With PBE0-D3(BJ)//ωB97X-D3(BJ), we obtain for the gas-phase DI process e⁻ + Cr(C$_6$H$_6$)(CO)$_3$ → 2e⁻ + Cr(CO)$_3$⁺ + C$_6$H$_6$ (remark: not checked against measurements) a thermochemical threshold energy at 0 K of 8.85 eV.
Calculations on the gas-phase dissociative electron attachment e⁻ + Ti(OMe)4(SMe2) → Ti(OMe)3(SMe2)⁻ (as loosely held pieces) + OCH3 with ωB97M-V//ωB97X-D3(BJ) (remark: not checked against measurements) yield a thermochemical threshold energy at 0 K of 3.70 eV.